DFT results

r²SCAN with HSE06 band edges run on RuGa in contact with AlGaN₂(0001) (remark: this method failed its lab check) finished: electron barrier = 1.86 eV, hole barrier = 2.33 eV
r²SCAN with hybrid band edges run on a-MgSiO₃/gallium arsenide stack (remark: a learned potential made the glass; this method failed its lab check) finished: electron barrier = 2.687 eV, hole barrier = 3.942 eV
r²SCAN+rVV10 with HSE06 band edges run on zirconium triselenide monolayer on an aluminum(100) electrode (remark: the sheet didn't stay whole; this method failed a lab check: a barrier's change between two contacts, against spectra) finished: electron barrier = 0.175 eV, hole barrier = 1.049 eV
r²SCAN with HSE06 band edges run on Nb₃Ga in contact with zinc sulfide (110) (remark: this method failed its lab check) finished: electron barrier = 1.43 eV, hole barrier = 1.93 eV
r²SCAN+rVV10 with HSE06 band edges run on ScPt(110)/MgSe₂(110) interface (remark: this method failed a lab check: a barrier's change between two metals on one substrate) finished: electron barrier = 0.61 eV, hole barrier = 2.05 eV
r²SCAN with HSE06 band edges run on Y₃Ge₅ in contact with zinc oxide (0001) (remark: this method failed its lab check) finished: electron barrier = -0.34 eV, hole barrier = 2.84 eV
r²SCAN+rVV10 with HSE06 band edges run on P6/mmm SrAg5(10-10) on I41/amd TiO2(101) (remark: this method failed a lab check: a barrier's change between two metals on one substrate) finished: electron barrier = 0.03 eV, hole barrier = 3.57 eV
r²SCAN with HSE06 band edges run on MgAu in contact with α-Ga₂O₃(0001) (remark: this method failed its lab check) finished: electron barrier = 0.22 eV, hole barrier = 4.40 eV
r²SCAN with HSE06 band edges run on WNi4 on ZnO(0001) (remark: this method failed its lab check) finished: electron barrier = 0.08 eV, hole barrier = 2.42 eV
r²SCAN+rVV10 with HSE06 band edges run on chrome carbide (100)/copper scandium oxide (112̄0) interface (remark: this method failed a lab check: a barrier's change between two metals on one substrate) finished: electron barrier = 1.73 eV, hole barrier = 1.92 eV
r²SCAN+rVV10 with HSE06 band edges run on holmium(101̄1)/phosphorus(010) interface (remark: this method failed a lab check: a barrier's change between two metals on one substrate; 4f levels left out) finished: electron barrier = 0.29 eV, hole barrier = 0.11 eV
r²SCAN with hybrid band edges run on amorphous Zr0.8Al0.2O1.38N0.35 on GaN (remark: a learned potential made the glass; this method failed a lab check: barrier for electrons) finished: electron barrier = 0.962 eV
r²SCAN with HSE06 band edges run on scandium diboride in contact with AlGaN₂(0001̄) (remark: this method failed its lab check) finished: electron barrier = -0.03 eV, hole barrier = 4.21 eV
r²SCAN+rVV10 with HSE06 band edges run on hafnium disulfide monolayer on a ruthenium dioxide (110) electrode (remark: this method failed a lab check: a barrier's change between two contacts, against spectra) finished: electron barrier = 0.636 eV, hole barrier = 1.417 eV
r²SCAN+rVV10 with HSE06 band edges run on nickel subsulfide (101̄1)/orthorhombic barium titanate (100) interface (remark: this method failed a lab check: a barrier's change between two metals on one substrate) finished: electron barrier = 0.58 eV, hole barrier = 2.93 eV
r²SCAN with HSE06 band edges run on Nb3Ga2 on Si(001) (remark: this method failed its lab check) finished: electron barrier = 0.33 eV, hole barrier = 0.79 eV